Simulation summary

We ran r²SCAN+rVV10 on a neutral Sb atom on N's site in adsorbate-free GaN(11-20) (1.14 nm² surface cell) (remark: includes a rearrangement of the surface) and found that its mean length of the Sb atom's bonds to the host (in the second atomic layer) is 2.71 Å and its mean length of the Sb atom's bonds to the host (in the third atomic layer) is 2.56 Å. We ran r²SCAN+rVV10 on a neutral Sb atom on As's site in clean AlAs(001)-c(4×4)β (1.28 nm² cell) and found that its mean length of the Sb atom's bonds to the host (in the top atomic layer) is 2.70 Å, its mean length of the Sb atom's bonds to the host (in the second atomic layer (a fourfold site next to two anions)) is 2.67 Å, its mean length of the Sb atom's bonds to the host (in the second atomic layer (a threefold site next to one anion)) is 2.67 Å, its mean length of the Sb atom's bonds to the host (in the fourth atomic layer) is 2.65 Å, its mean length of the Sb atom's bonds to the host (in the sixth atomic layer) is 2.60 Å and its mean length of the Sb atom's bonds to the host (in the eighth atomic layer) is 2.61 Å.